Simulation summary

Task: estimate the DFT-HSE06 result for In3Hg2CdSb3Se3 (space group Cm).
Answer: E_f -0.35 eV atom⁻¹